According to CCSD(T) at the basis limit, the reaction between F2(H3SiO)Si-OCF3 and HF has a barrier of 1.104 eV and a reaction energy of -0.422 eV.
According to CCSD(T) at the basis limit, the reaction of H2FSi-OSiH3 with two HF molecules has a barrier of 0.077 eV and a reaction energy of -0.149 eV.
According to OrbMol (a learned potential, on PBE0 structures), the combined attack of HF and CH3OH on H3Si–OH has a barrier of -0.090 eV and a reaction energy of -0.436 eV.
According to CCSD(T) at the basis limit, CO leaving (H3C)3Si-OCF has a barrier of 0.670 eV and a reaction energy of -2.323 eV.
At the OrbMol (a learned potential, on PBE0 structures) level, the reaction in which H3Si–CH2CH2F eliminates C2H4 shows a barrier of 1.445 eV and a reaction energy of -0.704 eV.
At the OrbMol (a learned potential, on PBE0 structures) level, the reaction in which F(H3SiO)2Si–CF3 eliminates CF2 shows a barrier of 1.284 eV and a reaction energy of 0.554 eV.